## Ba4Bi2S(1 1 0) slab in C2/m, 8.9 Å thick layer
HISS+SOC results
electron affinity χ: 2.00 eV

## ScZrP2 in R-3m, Ti substituting for Zr, 1 in 7
GGA-PBEsol results
substitution energy E_sub: 0.74 eV